Formula, Symmetry, Functional, Formation energy [eV atom⁻¹]
Mo26Sb, R-3m, r²SCAN, 0.15